r²SCAN+rVV10 predicts that In cluster with 3 atoms on Mo(110) (lowest-energy non-flat-lying structure) has a shortest intracluster In–In distance of 2.86 Å, a min. distance to a surface molybdenum atom of 2.71 Å, a Q_Bader of the cluster of 0.04 e, a μ_spin(cluster), Hirshfeld of 0.0 μ_B and a cluster–support adhesion energy, E_adh (gas-phase cluster fixed in the adsorbed geometry as reference, positive for binding) of 5.97 eV.
r²SCAN+rVV10 gives In_2 on clean TiN(100) (lowest-energy flat-lying configuration) a shortest intracluster In–In distance of 3.02 Å, a min. distance to a surface nitrogen atom of 2.34 Å, a Q_Bader of the cluster of -0.13 e, a μ_spin(cluster), Hirshfeld of 0.0 μ_B and a cluster–support adhesion energy, E_adh (gas-phase cluster fixed in the adsorbed geometry as reference, positive for binding) of 3.25 eV.
r²SCAN+rVV10 gives a supported In cluster of 2 atoms on α-SiO₂(101) (cristobalite) with 4.9 single SiOH/nm² (lowest-energy flat-lying configuration) a shortest intracluster In–In distance of 2.97 Å, a min. distance to a surface oxygen atom of 2.57 Å, a Q_Bader of the cluster of 0.16 e, a μ_spin(cluster), Hirshfeld of 1.6 μ_B and a cluster–support adhesion energy, E_adh (gas-phase cluster fixed in the adsorbed geometry as reference, positive for binding) of 0.75 eV.
r²SCAN+rVV10 predicts that In_4 supported on the 0.25 ML (2×2) phase of hcp-bound O on Ru(0001) (lowest-energy non-flat-lying structure) (remark: the slab's magnetism may be an artefact) has a shortest intracluster In–In distance of 2.80 Å, a min. distance to a surface ruthenium atom of 2.56 Å, a Q_Bader of the cluster of 1.29 e, a μ_spin(cluster), Hirshfeld of 0.0 μ_B and a cluster–support adhesion energy, E_adh (gas-phase cluster fixed in the adsorbed geometry as reference, positive for binding) of 7.83 eV.
r²SCAN+rVV10 predicts that In cluster with 6 atoms on W(110) (lowest-energy non-flat-lying structure) has a shortest intracluster In–In distance of 2.93 Å, a min. distance to a surface tungsten atom of 2.71 Å, a Q_Bader of the cluster of 0.23 e, a μ_spin(cluster), Hirshfeld of 0.0 μ_B and a cluster–support adhesion energy, E_adh (gas-phase cluster fixed in the adsorbed geometry as reference, positive for binding) of 12.12 eV.
DFT (PBEsol) gives a 6-atom In cluster on bare tetragonal W2N(001), of the β-Mo2N type (lowest heaped or upright form) (remark: the surface is metastable, as it has a lower form) a shortest intracluster In–In distance of 2.85 Å, a min. distance to a surface nitrogen atom of 2.57 Å, a Q_Bader of the cluster of 0.13 e, a μ_spin(cluster), Hirshfeld of 0.0 μ_B and a cluster–support adhesion energy, E_adh (gas-phase cluster fixed in the adsorbed geometry as reference, positive for binding) of 11.72 eV.
r²SCAN+rVV10 predicts that In cluster with 4 atoms on Ta(110) (lowest-energy non-flat-lying structure) has a shortest intracluster In–In distance of 2.82 Å, a min. distance to a surface tantalum atom of 2.82 Å, a Q_Bader of the cluster of -0.38 e, a μ_spin(cluster), Hirshfeld of 0.0 μ_B and a cluster–support adhesion energy, E_adh (gas-phase cluster fixed in the adsorbed geometry as reference, positive for binding) of 8.26 eV.